Relaxed structures from a DFT study of Mg substituting for Co at the coincidence interface of Si-terminated CoSi2(111) with N-terminated WC-type TaN(0001)

They can include metastable forms and reference structures, such as a clean host or a free molecule. Learned potentials proposed many of the starting structures, and made any amorphous part.

A periodic cell (Co34MgN48Si70Ta36), relaxed in r2SCAN with the first 45 atoms held:
189
Lattice="9.3964 3.255 0 -7.5171 6.51 0 -0.7754 0.2275 25.0582" pbc="T T T"
Ta 1.243 6.477 20.294
Ta -1.62 7.061 20.345
Ta -4.402 7.584 20.32
Ta 0.317 9.251 20.282
Ta 0.34 1.654 20.4
Ta -2.516 2.176 20.389
Ta 5.021 3.206 20.403
Ta 2.19 3.766 20.399
Ta -0.641 4.386 20.411
Ta -3.502 4.877 20.402
Ta -6.312 5.417 20.385
Ta 4.037 5.917 20.4
N -1.221 1.073 21.616
N 5.325 4.849 21.649
N 1.466 8.096 21.562
N -2.223 3.815 21.657
N -5.101 4.271 21.656
N -0.349 6.086 21.668
N -5.903 7.038 21.727
N -1.121 8.677 21.718
N 3.455 2.626 21.77
N 0.604 3.313 21.799
N 2.375 5.402 21.755
N -3.159 6.54 21.75
Si 0.085 7.573 22.545
Si -4.241 7.507 22.83
Si 1.646 4.193 22.98
Si -0.588 0.895 23.198
Si -2.207 4.074 23.346
Si 5.314 4.475 23.313
Si 3.679 7.435 23.266
Co -2.213 6.383 23.612
Co -6.064 6.495 23.664
Co 6.92 2.899 23.793
Co 3.489 3.047 23.754
Co 1.75 6.306 23.801
Co -0.223 3.015 23.899
Co -4.011 3.235 24.411
Si -0.274 5.268 24.539
Si -4.089 5.486 24.519
Si 1.522 8.485 24.531
Si -2.158 1.924 24.7
Si 1.625 2.029 24.684
Si 3.479 5.184 24.723
Si -2.314 8.387 24.719
Si -5.233 6.039 0.978
Si -1.404 6.002 0.977
Si 2.317 6.017 1.023
Si 0.382 9.232 1.043
Si 0.449 2.744 1.105
Si 4.181 2.762 1.085
Si 6.021 5.89 1.446
Co -3.317 4.881 1.678
Co 2.294 8.193 1.742
Co 0.432 4.922 1.774
Co -1.444 1.613 1.889
Co 2.325 1.634 1.855
Co 4.118 4.88 1.924
Co -1.493 8.132 1.86
Si 0.424 7.081 2.541
Si 0.442 0.556 2.613
Si -1.43 3.828 2.613
Si -3.352 7.025 2.616
Si 4.141 7.117 2.574
Si 2.252 3.792 2.658
Si 6.035 3.75 2.693
Si 2.262 1.6 4.143
Si -3.352 4.865 4.061
Si 0.391 4.851 4.103
Si -1.518 8.118 4.149
Si 2.277 8.143 4.074
Si -1.519 1.588 4.183
Si 4.113 4.828 4.189
Co 0.395 7.041 4.8
Co 4.169 7.038 4.835
Co 0.374 0.534 4.91
Co -1.49 3.761 4.899
Co -3.391 7.022 4.906
Co 2.237 3.732 4.96
Co 5.971 3.763 4.979
Si 2.262 5.961 5.539
Si -5.277 5.936 5.632
Si -1.483 5.951 5.582
Si 0.375 9.189 5.62
Si 0.358 2.67 5.747
Si 6.019 5.939 5.692
Si 4.109 2.66 5.753
Si 0.358 7.038 7.064
Si 4.118 6.989 7.094
Si 0.329 0.522 7.196
Si -1.513 3.718 7.172
Si 2.223 3.66 7.227
Si 5.956 3.723 7.241
Si -3.472 7.035 7.182
Co 2.238 5.919 7.787
Co -5.362 5.871 7.929
Co -1.514 5.982 7.855
Co 0.345 9.173 7.898
Co 5.991 5.925 8.065
Co 4.05 2.602 8.229
Co 0.329 2.657 8.176
Si -3.396 4.897 8.386
Si 0.358 4.896 8.458
Si 4.074 4.847 8.573
Si 2.152 8.009 8.681
Si -1.574 1.497 8.815
Si -1.503 8.059 8.754
Si 2.155 1.423 8.879
Si 2.21 5.793 9.999
Si -1.555 5.469 10.089
Si 0.343 9.019 10.117
Si -5.474 5.525 10.202
Si 5.843 5.438 10.324
Si 0.26 2.149 10.424
Si 4.01 2.122 10.473
Co -3.511 4.374 10.458
Co 0.475 4.361 10.6
Co 3.836 4.366 10.725
Co 1.963 7.746 11.118
Co 2.044 1 11.224
Co 7.721 4.47 11.189
Si -3.447 6.372 11.529
Si -1.697 3.502 11.565
Si 4.087 6.819 11.668
Mg -0.885 7.421 11.754
Si 5.706 3.64 12.034
Si 2.047 3.092 12.079
Si 1.158 5.746 12.154
Si -7.458 6.542 12.243
N 1.619 8.235 13.136
N -1.183 1.022 13.155
N -2.094 3.778 13.227
N -5.021 4.268 13.241
N -0.212 6.041 13.223
N -3.126 6.501 13.212
N -6.014 7.048 13.166
N -1.323 8.803 13.173
N 3.328 2.782 13.312
N 0.732 3.264 13.305
N 5.326 4.807 13.293
N 2.42 5.451 13.325
Ta -2.491 2.166 14.518
Ta -0.595 4.372 14.543
Ta -3.428 4.857 14.5
Ta -6.231 5.415 14.545
Ta -1.577 7.076 14.526
Ta -4.407 7.582 14.516
Ta 0.287 9.23 14.533
Ta 0.31 1.658 14.565
Ta 4.947 3.239 14.61
Ta 4.072 5.947 14.561
Ta 1.258 6.591 14.641
Ta 2.182 3.842 14.679
N -1.263 1.097 16.018
N -2.188 3.796 16.002
N -5.005 4.327 16.017
N 5.321 4.879 16.046
N -0.324 5.982 16.03
N -3.143 6.506 15.988
N -5.957 7.06 16.023
N 1.571 8.177 16.04
N -1.271 8.686 16.021
N 3.422 2.705 16.071
N 0.612 3.271 16.071
N 2.507 5.453 16.084
Ta -1.585 7.053 17.443
Ta -4.399 7.588 17.448
Ta 0.302 9.237 17.438
Ta 0.301 1.636 17.472
Ta -2.515 2.179 17.463
Ta 5 3.256 17.482
Ta 2.181 3.801 17.506
Ta -0.646 4.347 17.474
Ta -3.455 4.877 17.451
Ta -6.266 5.429 17.456
Ta 4.072 5.969 17.484
Ta 1.241 6.521 17.466
N -1.253 1.11 18.885
N 3.442 2.706 18.909
N 0.61 3.271 18.926
N -2.21 3.812 18.919
N -5.037 4.334 18.912
N 5.318 4.871 18.921
N 2.498 5.411 18.902
N -0.343 5.976 18.877
N -3.155 6.495 18.88
N -5.973 7.048 18.897
N 1.559 8.145 18.853
N -1.265 8.677 18.872

A periodic cell (Co34MgN48Si70Ta36), relaxed in r2SCAN with the first 45 atoms held:
189
Lattice="9.3964 3.255 0 -7.5171 6.51 0 -0.7754 0.2275 25.0582" pbc="T T T"
Ta 1.243 6.477 20.294
Ta -1.62 7.061 20.345
Ta -4.402 7.584 20.32
Ta 0.317 9.251 20.282
Ta 0.34 1.654 20.4
Ta -2.516 2.176 20.389
Ta 5.021 3.206 20.403
Ta 2.19 3.766 20.399
Ta -0.641 4.386 20.411
Ta -3.502 4.877 20.402
Ta -6.312 5.417 20.385
Ta 4.037 5.917 20.4
N -1.221 1.073 21.616
N 5.325 4.849 21.649
N 1.466 8.096 21.562
N -2.223 3.815 21.657
N -5.101 4.271 21.656
N -0.349 6.086 21.668
N -5.903 7.038 21.727
N -1.121 8.677 21.718
N 3.455 2.626 21.77
N 0.604 3.313 21.799
N 2.375 5.402 21.755
N -3.159 6.54 21.75
Si 0.085 7.573 22.545
Si -4.241 7.507 22.83
Si 1.646 4.193 22.98
Si -0.588 0.895 23.198
Si -2.207 4.074 23.346
Si 5.314 4.475 23.313
Si 3.679 7.435 23.266
Co -2.213 6.383 23.612
Co -6.064 6.495 23.664
Co 6.92 2.899 23.793
Co 3.489 3.047 23.754
Co 1.75 6.306 23.801
Co -0.223 3.015 23.899
Co -4.011 3.235 24.411
Si -0.274 5.268 24.539
Si -4.089 5.486 24.519
Si 1.522 8.485 24.531
Si -2.158 1.924 24.7
Si 1.625 2.029 24.684
Si 3.479 5.184 24.723
Si -2.314 8.387 24.719
Si 7.89 2.762 1.045
Si -1.421 6.044 0.983
Si -5.247 6.082 0.981
Si 2.306 6.063 1.025
Si 0.434 2.798 1.1
Si 4.172 2.804 1.088
Si 5.996 5.957 1.454
Co -3.342 4.939 1.692
Co 0.412 4.979 1.769
Co 2.284 8.242 1.753
Co -1.465 1.67 1.877
Co 2.305 1.69 1.855
Co 4.108 4.932 1.932
Co -1.501 8.184 1.864
Si 0.421 0.618 2.618
Si -1.452 3.889 2.602
Si 2.233 3.86 2.638
Si -3.369 7.096 2.607
Si 0.414 7.138 2.561
Si 4.117 7.167 2.618
Si 6.023 3.815 2.692
Si 2.227 1.722 4.145
Si -3.399 4.97 4.065
Si 0.359 4.966 4.091
Si 2.256 8.255 4.094
Si -1.544 1.693 4.171
Si 4.09 4.973 4.204
Si -1.532 8.237 4.156
Co 0.388 7.158 4.827
Co 0.344 0.653 4.923
Co -1.542 3.861 4.875
Co 2.197 3.877 4.927
Co -3.423 7.14 4.89
Co 4.133 7.176 4.901
Co 5.959 3.891 4.983
Si -1.502 6.057 5.486
Si 2.24 6.075 5.628
Si 0.322 2.808 5.717
Si 4.076 2.812 5.702
Si -5.315 6.081 5.686
Si 5.969 6.059 5.736
Si 0.347 9.32 5.653
Si -1.594 3.879 7.135
Si 0.373 7.219 7.097
Si 0.259 0.686 7.212
Si 2.182 3.888 7.183
Si -3.54 7.246 7.156
Si 4.062 7.18 7.172
Si 5.914 3.92 7.254
Co -1.594 6.165 7.705
Co 2.247 6.075 7.931
Co -5.406 6.131 8.037
Co 0.285 9.317 7.968
Co 3.998 2.846 8.074
Co 0.254 2.888 8.11
Co 5.925 6.102 8.156
Si -3.433 5.098 8.338
Si 0.272 5.132 8.346
Si -1.62 8.22 8.697
Si -1.618 1.646 8.814
Si 2.129 1.746 8.83
Si 4.038 4.986 8.832
Si 2.143 8.193 8.773
Si -1.636 5.921 9.976
Si 2.165 5.897 10.209
Si 0.211 9.116 10.216
Si 0.161 2.471 10.31
Si 4.119 2.852 10.307
Si -5.444 5.982 10.318
Co -3.491 4.653 10.424
Si 5.896 5.686 10.42
Co 0.204 4.664 10.461
Co -1.693 8.042 10.989
Co 2.007 7.992 11.095
Co -1.568 1.381 11.198
Co 3.957 4.926 11.432
Si -1.744 3.751 11.537
Si 0.057 6.775 11.489
Si -3.371 6.583 11.569
Si 4.141 7.183 11.625
Mg 2.132 2.08 11.996
Si 5.968 3.611 11.996
Si -7.46 6.585 12.314
Si 1.013 4.689 12.429
N -0.149 5.994 13.123
N 1.627 8.233 13.148
N -1.287 8.725 13.11
N -1.193 1.046 13.176
N -2.106 3.803 13.236
N 5.286 4.742 13.171
N 2.471 5.293 13.182
N -6.053 7.062 13.238
N 0.695 3.254 13.313
N -5.023 4.305 13.28
N -3.162 6.461 13.263
N 3.417 2.659 13.403
Ta -2.501 2.148 14.498
Ta -3.435 4.836 14.525
Ta 4.069 5.904 14.522
Ta 1.304 6.551 14.546
Ta -1.556 7.043 14.493
Ta 0.291 9.199 14.52
Ta 0.3 1.657 14.621
Ta 4.971 3.194 14.584
Ta -0.624 4.343 14.592
Ta -6.244 5.402 14.579
Ta -4.398 7.553 14.577
Ta 2.226 3.759 14.665
N -1.27 1.082 16.02
N -2.189 3.776 16.011
N -5.009 4.303 16.014
N 5.323 4.862 16.021
N 2.518 5.417 16.044
N -0.305 5.972 16.009
N -3.127 6.484 16.007
N 1.567 8.135 16.017
N -1.259 8.65 16.011
N 3.444 2.677 16.086
N 0.62 3.257 16.086
N -5.97 7.043 16.057
Ta 1.249 6.501 17.44
Ta -1.575 7.037 17.435
Ta 0.304 9.217 17.432
Ta 0.301 1.624 17.487
Ta -2.516 2.164 17.46
Ta 5.01 3.242 17.475
Ta 2.189 3.787 17.504
Ta -0.64 4.336 17.481
Ta -3.455 4.862 17.461
Ta -6.269 5.409 17.462
Ta 4.073 5.951 17.468
Ta -4.394 7.571 17.467
N 1.556 8.13 18.848
N -1.256 1.101 18.886
N 3.448 2.701 18.91
N 0.614 3.266 18.928
N -2.21 3.803 18.92
N -5.037 4.322 18.912
N 5.319 4.863 18.916
N 2.5 5.404 18.895
N -0.336 5.971 18.873
N -3.149 6.486 18.884
N -5.973 7.037 18.903
N -1.26 8.666 18.87

A periodic cell (Co35N48Si70Ta36), relaxed in r2SCAN with the first 45 atoms held:
189
Lattice="9.3964 3.255 0 -7.5171 6.51 0 -0.7754 0.2275 25.0582" pbc="T T T"
Ta 1.243 6.477 20.294
Ta -1.62 7.061 20.345
Ta -4.402 7.584 20.32
Ta 0.317 9.251 20.282
Ta 0.34 1.654 20.4
Ta -2.516 2.176 20.389
Ta 5.021 3.206 20.403
Ta 2.19 3.766 20.399
Ta -0.641 4.386 20.411
Ta -3.502 4.877 20.402
Ta -6.312 5.417 20.385
Ta 4.037 5.917 20.4
N -1.221 1.073 21.616
N 5.325 4.849 21.649
N 1.466 8.096 21.562
N -2.223 3.815 21.657
N -5.101 4.271 21.656
N -0.349 6.086 21.668
N -5.903 7.038 21.727
N -1.121 8.677 21.718
N 3.455 2.626 21.77
N 0.604 3.313 21.799
N 2.375 5.402 21.755
N -3.159 6.54 21.75
Si 0.085 7.573 22.545
Si -4.241 7.507 22.83
Si 1.646 4.193 22.98
Si -0.588 0.895 23.198
Si -2.207 4.074 23.346
Si 5.314 4.475 23.313
Si 3.679 7.435 23.266
Co -2.213 6.383 23.612
Co -6.064 6.495 23.664
Co 6.92 2.899 23.793
Co 3.489 3.047 23.754
Co 1.75 6.306 23.801
Co -0.223 3.015 23.899
Co -4.011 3.235 24.411
Si -0.274 5.268 24.539
Si -4.089 5.486 24.519
Si 1.522 8.485 24.531
Si -2.158 1.924 24.7
Si 1.625 2.029 24.684
Si 3.479 5.184 24.723
Si -2.314 8.387 24.719
Si -1.397 6.04 0.987
Si -5.223 6.078 0.991
Si 2.329 6.062 1.032
Si 0.395 9.266 1.048
Si 0.456 2.791 1.107
Si 4.191 2.802 1.094
Si 6.041 5.949 1.459
Co -3.308 4.935 1.703
Co 0.442 4.973 1.781
Co 2.31 8.239 1.767
Co -1.427 1.654 1.898
Co 2.331 1.686 1.869
Co 4.139 4.933 1.939
Co -1.479 8.181 1.871
Si -1.414 3.876 2.629
Si -3.339 7.09 2.631
Si 0.441 7.136 2.574
Si 4.156 7.165 2.631
Si 0.458 0.613 2.66
Si 6.055 3.81 2.709
Si 2.268 3.855 2.661
Si -3.335 4.954 4.086
Si 0.419 4.954 4.111
Si 2.313 8.249 4.114
Si -1.474 1.671 4.198
Si 2.283 1.712 4.168
Si 4.144 4.965 4.219
Si -1.482 8.228 4.17
Co 0.444 7.152 4.843
Co -1.465 3.838 4.916
Co -3.373 7.126 4.921
Co 4.194 7.174 4.918
Co 0.42 0.636 4.987
Co 2.257 3.865 4.963
Co 6.014 3.882 5.004
Si -1.44 6.049 5.498
Si 2.301 6.071 5.648
Si 4.139 2.8 5.749
Si 0.403 9.314 5.684
Si 0.406 2.784 5.785
Si 6.034 6.048 5.755
Si -5.248 6.063 5.762
Si 0.455 7.215 7.123
Si -1.474 3.817 7.187
Si 2.268 3.868 7.231
Si -3.45 7.236 7.194
Si 4.134 7.157 7.191
Si 0.382 0.659 7.294
Si 5.983 3.909 7.293
Co -1.479 6.141 7.713
Co 2.327 6.07 7.946
Co 0.37 9.323 7.993
Co 4.072 2.814 8.136
Co -3.416 2.83 8.171
Co 0.377 2.831 8.244
Co -5.279 6.061 8.177
Si -3.279 5.059 8.293
Si 0.376 5.097 8.385
Si -1.538 8.209 8.723
Si 2.198 8.174 8.824
Si -1.525 1.662 8.881
Si 4.078 4.938 8.907
Si 2.254 1.711 8.975
Si -1.616 5.942 9.989
Si 2.166 5.9 10.219
Si 0.268 9.175 10.225
Si 4.044 2.767 10.449
Co -3.588 4.792 10.386
Si 5.91 5.751 10.422
Si -5.524 6.101 10.434
Si 0.385 2.429 10.55
Co 0.186 4.634 10.482
Co -1.588 8.058 11.021
Co -1.576 1.442 11.202
Co 1.981 7.99 11.157
Co 3.977 4.99 11.443
Si -1.785 3.804 11.537
Si 0.079 6.71 11.536
Co 2.432 1.636 11.629
Si -3.341 6.689 11.595
Si 4.122 7.231 11.63
Si 5.948 3.644 11.971
Si -7.468 6.656 12.276
Si 1.05 4.577 12.401
N -0.162 5.968 13.149
N 1.609 8.253 13.149
N -1.288 8.738 13.085
N -1.213 1.062 13.18
N -2.136 3.818 13.24
N 5.27 4.76 13.162
N 2.446 5.282 13.181
N -6.067 7.097 13.211
N 3.328 2.632 13.289
N -5.028 4.307 13.285
N -3.138 6.442 13.268
N 0.62 3.27 13.381
Ta -2.521 2.151 14.498
Ta 4.946 3.186 14.536
Ta -3.452 4.842 14.533
Ta 4.053 5.899 14.515
Ta 1.292 6.549 14.539
Ta -1.562 7.049 14.494
Ta -4.417 7.555 14.528
Ta 0.278 9.207 14.509
Ta 0.287 1.666 14.613
Ta 2.208 3.746 14.644
Ta -0.646 4.353 14.604
Ta -6.256 5.409 14.561
N -1.282 1.084 16.016
N -2.206 3.776 16.017
N -5.023 4.304 16.012
N 5.307 4.858 16.005
N 2.507 5.414 16.034
N -0.312 5.978 16.01
N -3.138 6.49 15.999
N -5.975 7.046 16.04
N 1.56 8.139 16.006
N -1.273 8.659 15.996
N 3.434 2.669 16.053
N 0.61 3.258 16.087
Ta 1.243 6.503 17.436
Ta -1.583 7.041 17.431
Ta 0.295 9.219 17.425
Ta 0.293 1.624 17.483
Ta -2.526 2.163 17.457
Ta 5.001 3.241 17.458
Ta 2.182 3.786 17.494
Ta -0.649 4.338 17.484
Ta -3.464 4.864 17.46
Ta -6.277 5.411 17.454
Ta 4.064 5.95 17.462
Ta -4.4 7.572 17.453
N 1.552 8.131 18.845
N -1.261 1.101 18.883
N 3.445 2.7 18.903
N 0.611 3.266 18.927
N -2.215 3.803 18.92
N -5.042 4.322 18.909
N 5.313 4.861 18.912
N 2.496 5.403 18.891
N -0.339 5.973 18.872
N -3.154 6.489 18.881
N -5.976 7.038 18.899
N -1.266 8.669 18.865

A periodic cell (Co34MgN48Si70Ta36), relaxed in r2SCAN with the first 45 atoms held:
189
Lattice="9.3964 3.255 0 -7.5171 6.51 0 -0.7754 0.2275 25.0582" pbc="T T T"
Ta 1.243 6.477 20.294
Ta -1.62 7.061 20.345
Ta -4.402 7.584 20.32
Ta 0.317 9.251 20.282
Ta 0.34 1.654 20.4
Ta -2.516 2.176 20.389
Ta 5.021 3.206 20.403
Ta 2.19 3.766 20.399
Ta -0.641 4.386 20.411
Ta -3.502 4.877 20.402
Ta -6.312 5.417 20.385
Ta 4.037 5.917 20.4
N -1.221 1.073 21.616
N 5.325 4.849 21.649
N 1.466 8.096 21.562
N -2.223 3.815 21.657
N -5.101 4.271 21.656
N -0.349 6.086 21.668
N -5.903 7.038 21.727
N -1.121 8.677 21.718
N 3.455 2.626 21.77
N 0.604 3.313 21.799
N 2.375 5.402 21.755
N -3.159 6.54 21.75
Si 0.085 7.573 22.545
Si -4.241 7.507 22.83
Si 1.646 4.193 22.98
Si -0.588 0.895 23.198
Si -2.207 4.074 23.346
Si 5.314 4.475 23.313
Si 3.679 7.435 23.266
Co -2.213 6.383 23.612
Co -6.064 6.495 23.664
Co 6.92 2.899 23.793
Co 3.489 3.047 23.754
Co 1.75 6.306 23.801
Co -0.223 3.015 23.899
Co -4.011 3.235 24.411
Si -0.274 5.268 24.539
Si -4.089 5.486 24.519
Si 1.522 8.485 24.531
Si -2.158 1.924 24.7
Si 1.625 2.029 24.684
Si 3.479 5.184 24.723
Si -2.314 8.387 24.719
Si -1.388 6.037 0.979
Si -5.216 6.077 0.986
Si 2.339 6.063 1.026
Si 0.405 9.268 1.042
Si 0.467 2.795 1.1
Si 4.201 2.802 1.087
Si 6.062 5.947 1.454
Co -3.298 4.927 1.688
Co 0.454 4.977 1.771
Co 2.316 8.239 1.757
Co -1.41 1.657 1.886
Co 2.343 1.687 1.854
Co 4.157 4.935 1.919
Co -1.466 8.177 1.86
Si 0.473 0.613 2.635
Si -1.397 3.881 2.613
Si 2.282 3.859 2.632
Si -3.325 7.083 2.596
Si 0.451 7.135 2.566
Si 4.168 7.167 2.606
Si 6.074 3.807 2.679
Si 2.306 1.714 4.144
Si -3.307 4.955 4.061
Si 0.441 4.963 4.096
Si 2.333 8.253 4.096
Si -1.446 1.688 4.176
Si 4.179 4.972 4.19
Si -1.45 8.222 4.154
Co 0.47 7.151 4.838
Co 0.441 0.646 4.95
Co -1.436 3.857 4.895
Co 2.291 3.873 4.921
Co -3.347 7.12 4.872
Co 4.216 7.179 4.881
Co 6.052 3.887 4.956
Si -1.425 6.06 5.519
Si 2.335 6.071 5.615
Si -3.331 2.804 5.702
Si 0.437 2.799 5.736
Si 4.179 2.792 5.672
Si -5.221 6.067 5.712
Si 0.432 9.316 5.652
Si -3.377 7.197 7.125
Si 0.499 7.212 7.104
Si 4.191 7.178 7.142
Si 0.415 0.668 7.233
Si -1.435 3.841 7.161
Si 2.324 3.878 7.176
Si 6.052 3.905 7.22
Co -1.423 6.133 7.759
Co 2.396 6.078 7.914
Co 4.154 2.79 8.013
Co 0.423 9.329 7.959
Co -3.359 2.843 8.084
Co -5.251 6.077 8.11
Co 0.437 2.851 8.172
Si -3.255 5.067 8.325
Si 0.448 5.091 8.372
Si -1.447 8.211 8.702
Si -1.46 1.693 8.79
Si 2.307 1.72 8.832
Si 4.17 4.92 8.792
Si 2.248 8.192 8.784
Si -1.581 5.982 10.033
Si 2.14 5.967 10.137
Si 4.222 2.561 10.202
Si 0.34 9.184 10.182
Si 6.015 5.769 10.33
Si 0.51 2.42 10.439
Co -3.533 4.785 10.428
Si -5.442 6.159 10.377
Co 0.215 4.664 10.489
Co -1.44 1.51 11.075
Co -1.488 8.139 11.097
Co 1.984 7.958 11.151
Co 2.544 1.822 11.5
Si -1.733 3.826 11.556
Si -3.312 6.715 11.61
Si 4.122 7.284 11.593
Si 0.116 6.583 11.663
Mg 3.863 4.431 11.929
Si 6.439 3.703 12.239
Si 1.359 4.093 12.174
Si -7.429 6.631 12.243
N -1.295 1.016 13.097
N 1.612 8.244 13.147
N -1.263 8.704 13.136
N 3.349 2.68 13.247
N -2.14 3.801 13.246
N 5.392 4.758 13.191
N 2.396 5.246 13.175
N -6.087 7.095 13.216
N -5.031 4.278 13.262
N -0.29 6.029 13.261
N -3.152 6.468 13.282
N 0.594 3.252 13.411
Ta -3.46 4.85 14.53
Ta 4.06 5.9 14.532
Ta 1.274 6.518 14.525
Ta -1.584 7.062 14.532
Ta -4.439 7.582 14.52
Ta 0.299 9.186 14.547
Ta 0.272 1.647 14.621
Ta -2.514 2.165 14.554
Ta 4.959 3.198 14.567
Ta -0.647 4.367 14.593
Ta -6.257 5.398 14.556
Ta 2.179 3.756 14.674
N -1.284 1.08 16.042
N -2.212 3.785 16.026
N -5.026 4.302 16.01
N 5.308 4.858 16.03
N 2.502 5.415 16.04
N -0.319 5.978 16.019
N -3.157 6.492 16.004
N -5.981 7.045 16.037
N 1.56 8.127 16.009
N -1.274 8.666 16.021
N 3.428 2.674 16.057
N 0.6 3.251 16.091
Ta 1.239 6.501 17.439
Ta -1.59 7.041 17.442
Ta 0.295 9.217 17.439
Ta 0.29 1.622 17.489
Ta -2.527 2.167 17.474
Ta 4.996 3.242 17.472
Ta 2.177 3.785 17.5
Ta -0.652 4.339 17.486
Ta -3.469 4.866 17.462
Ta -6.279 5.409 17.455
Ta 4.06 5.951 17.47
Ta -4.406 7.572 17.452
N 1.553 8.129 18.848
N -1.261 1.101 18.89
N 3.441 2.7 18.906
N 0.608 3.265 18.929
N -2.217 3.805 18.923
N -5.043 4.322 18.911
N 5.311 4.862 18.917
N 2.494 5.403 18.894
N -0.341 5.973 18.875
N -3.158 6.489 18.883
N -5.977 7.037 18.899
N -1.268 8.67 18.871

A periodic cell (Co34MgN48Si70Ta36), relaxed in r2SCAN with the first 45 atoms held:
189
Lattice="9.3964 3.255 0 -7.5171 6.51 0 -0.7754 0.2275 25.0582" pbc="T T T"
Ta 1.243 6.477 20.294
Ta -1.62 7.061 20.345
Ta -4.402 7.584 20.32
Ta 0.317 9.251 20.282
Ta 0.34 1.654 20.4
Ta -2.516 2.176 20.389
Ta 5.021 3.206 20.403
Ta 2.19 3.766 20.399
Ta -0.641 4.386 20.411
Ta -3.502 4.877 20.402
Ta -6.312 5.417 20.385
Ta 4.037 5.917 20.4
N -1.221 1.073 21.616
N 5.325 4.849 21.649
N 1.466 8.096 21.562
N -2.223 3.815 21.657
N -5.101 4.271 21.656
N -0.349 6.086 21.668
N -5.903 7.038 21.727
N -1.121 8.677 21.718
N 3.455 2.626 21.77
N 0.604 3.313 21.799
N 2.375 5.402 21.755
N -3.159 6.54 21.75
Si 0.085 7.573 22.545
Si -4.241 7.507 22.83
Si 1.646 4.193 22.98
Si -0.588 0.895 23.198
Si -2.207 4.074 23.346
Si 5.314 4.475 23.313
Si 3.679 7.435 23.266
Co -2.213 6.383 23.612
Co -6.064 6.495 23.664
Co 6.92 2.899 23.793
Co 3.489 3.047 23.754
Co 1.75 6.306 23.801
Co -0.223 3.015 23.899
Co -4.011 3.235 24.411
Si -0.274 5.268 24.539
Si -4.089 5.486 24.519
Si 1.522 8.485 24.531
Si -2.158 1.924 24.7
Si 1.625 2.029 24.684
Si 3.479 5.184 24.723
Si -2.314 8.387 24.719
Si -5.207 6.039 0.989
Si -1.376 6.002 0.977
Si 2.351 6.021 1.029
Si 0.414 9.224 1.045
Si 0.484 2.747 1.106
Si 4.211 2.764 1.089
Si 6.089 5.887 1.448
Co -3.284 4.874 1.683
Co 0.469 4.932 1.769
Co 2.329 8.19 1.761
Co -1.383 1.601 1.898
Co 2.362 1.638 1.865
Co 4.173 4.891 1.922
Co -1.46 8.126 1.863
Si -1.376 3.829 2.604
Si 2.301 3.805 2.639
Si -3.311 7.019 2.621
Si 0.46 7.083 2.58
Si 4.186 7.114 2.603
Si 0.499 0.552 2.651
Si 6.092 3.747 2.677
Si -3.275 4.859 4.069
Si 0.474 4.876 4.101
Si 2.35 8.149 4.108
Si -1.408 1.583 4.193
Si 2.345 1.611 4.162
Si 4.21 4.859 4.198
Si -1.441 8.106 4.157
Co -1.385 3.77 4.88
Co 2.327 3.772 4.928
Co 6.082 3.759 4.941
Co -3.322 7.001 4.91
Co 0.472 7.047 4.856
Co 4.241 7.066 4.881
Co 0.484 0.529 4.963
Si -1.41 5.947 5.602
Si 6.116 5.948 5.647
Si 2.353 5.972 5.605
Si 0.474 2.684 5.747
Si 4.206 2.663 5.707
Si 0.466 9.202 5.66
Si -5.181 5.936 5.753
Si 0.46 7.053 7.131
Si 0.492 0.507 7.246
Si -1.395 3.728 7.151
Si 2.373 3.739 7.192
Si 6.081 3.724 7.205
Si -3.342 7.01 7.198
Si 4.272 7.025 7.167
Co -1.455 5.927 7.877
Co 6.157 5.903 7.944
Co 2.395 5.956 7.875
Co 0.462 9.183 7.952
Co 4.192 2.641 8.05
Co 0.512 2.694 8.163
Co -5.178 5.893 8.15
Si 0.475 4.936 8.43
Si -3.274 4.785 8.695
Si 4.236 4.839 8.707
Si -1.43 8.061 8.731
Si -1.364 1.534 8.769
Si 2.282 8.053 8.796
Si 2.392 1.543 8.896
Si 6.221 5.634 10.122
Si -1.435 5.788 10.119
Si 2.3 5.819 10.102
Si 0.34 9.152 10.168
Si 4.234 2.659 10.333
Si 0.541 2.269 10.373
Si -5.395 5.928 10.399
Co 0.486 4.517 10.564
Co 4.309 4.897 11
Co -1.375 7.951 11.039
Co 1.973 7.91 11.124
Co -1.417 1.409 11.191
Co 2.433 1.523 11.462
Si -3.235 6.835 11.56
Si 0.25 6.422 11.688
Mg -3.527 4.233 11.795
Si 2.421 3.89 11.919
Si 6.06 3.658 11.956
Si -0.746 3.465 12.099
Si 3.358 6.572 12.14
Si -7.437 6.579 12.265
N 3.245 2.774 13.141
N 5.306 4.804 13.135
N 1.621 8.242 13.147
N -1.282 8.768 13.077
N -1.203 1.056 13.155
N -2.105 3.801 13.194
N -5.04 4.249 13.234
N 2.492 5.452 13.236
N -3.163 6.456 13.227
N -6.051 7.099 13.168
N 0.519 3.293 13.323
N -0.275 6.03 13.287
Ta -2.517 2.158 14.516
Ta 4.932 3.231 14.507
Ta -1.604 7.093 14.495
Ta -4.456 7.605 14.486
Ta 0.278 9.223 14.516
Ta 0.285 1.661 14.604
Ta 2.123 3.821 14.605
Ta -0.648 4.41 14.63
Ta -3.453 4.867 14.558
Ta -6.244 5.415 14.565
Ta 4.091 5.914 14.616
Ta 1.248 6.557 14.577
N -1.282 1.096 16.021
N 3.4 2.708 16.008
N -2.216 3.797 16.035
N -5.021 4.325 16.037
N 5.317 4.859 16.026
N -0.332 6.007 16.028
N -3.163 6.515 15.984
N -5.969 7.059 16.022
N 1.558 8.156 16.018
N -1.29 8.688 15.989
N 0.593 3.272 16.072
N 2.493 5.429 16.052
Ta -1.596 7.06 17.435
Ta -4.409 7.592 17.438
Ta 0.29 9.232 17.428
Ta 0.29 1.634 17.48
Ta -2.527 2.173 17.469
Ta 4.989 3.251 17.452
Ta 2.172 3.797 17.485
Ta -0.655 4.35 17.493
Ta -3.469 4.88 17.471
Ta -6.28 5.426 17.46
Ta 4.059 5.959 17.487
Ta 1.235 6.517 17.451
N 1.55 8.14 18.848
N -1.261 1.107 18.885
N 3.437 2.708 18.897
N 0.609 3.27 18.925
N -2.219 3.809 18.924
N -5.045 4.331 18.915
N 5.312 4.864 18.916
N 2.491 5.406 18.895
N -0.346 5.983 18.875
N -3.16 6.502 18.879
N -5.977 7.048 18.895
N -1.273 8.679 18.863
